Simulation summary

Within DFT (r2SCAN), BaSrCaH₄Cl₂ (P4/nmm) is found to have a magnetic moment of 0.00 μ_B/atom.